PBEsol predicts that Pd ad-cluster of 5 atoms on Ti(0001) (most stable isomer lying flat on the surface) (remark: the program warned about an electronic state; the slab's magnetism may be an artefact) has a shortest Pd-Pd distance within the cluster of 2.74 Å, a shortest distance to a surface Ti atom of 2.41 Å, a net Hirshfeld spin moment on the cluster of 0.0 μB and an adhesion energy against the free cluster frozen in this shape (positive if bound) of 21.50 eV.